Simulation summary

bare W(110) vs. amorphous Si3N4, NH2 and NH densities 4.3 and 4.3 nm⁻², initial uptake of Mo(CO)6 after the inhibitor acetic acid (100 Pa; a layer with a one-molecule gap in each cell wherever it stays), precursor partial pressure 10 Pa
functional: transition-state theory on rev-vdW-DF2//r2SCAN+rVV10 (no better than guessing on published processes)
remark: this method missed its lab check on sticking probabilities; first steps on ideal surfaces, not a film's selectivity; one patch of a glass that a learned potential made; the slab has a lower form; this approach missed its lab check on selectivity; uptake on W(110) may be too low
log10 of the uptake rate on W(110) over that on Si3N4 (150 °C): -14.7
log10 of the uptake rate on W(110) over that on Si3N4 (250 °C): -12.5
log10 of the uptake rate on W(110) over that on Si3N4 (350 °C): -10.9